Computed values

AlAs4In3 (P-43m, No. 215), Pb on the Al site, ordered compound, μ_i set to the pure elements / r²SCAN+rVV10 with HSE06 band edges (remark: not checked against measurements) / formation energy with Fermi level in mid gap: 1.50 eV / most stable charge with Fermi level in mid gap: 1 e
Al8SbAs7 (F-43m), H on Sb's site, an ordered alloy, with the pure elements as reservoirs / HSE06 (remark: not checked against measurements) / formation energy with Fermi level in mid gap: 2.73 eV / most stable charge with Fermi level in mid gap: 0.00 e / formation energy with Fermi level at valence band top (charge +2): 1.46 eV / formation energy with Fermi level at valence band top (charge 0): 2.73 eV / formation energy with Fermi level at valence band top (charge -2): 6.00 eV